Compound & Case & Functional & Remark & Standard deviation over atoms of the initial-state O 1s shift [eV] \\
\hline
nitrided SiO2 on Si0.75Ge0.25(110) strained to Si & mean line of the regular O atoms inside the amorphous SiO2 in a stack & PBEsol on HSE06 geometries & one small model of the interface & 0.14 \\